Computed values

compound & symmetry & functional & computed smallest direct gap [eV] & measured \\
\hline
SiS$_{2}$ & P4$_{2}$/nmc & HSE06 hybrid DFT & 2.958 & - \\
beta-SiC & - & GW (G0W0 from LDA) & 5.735 & smallest direct gap 6.0 eV (3C, 298 K) \\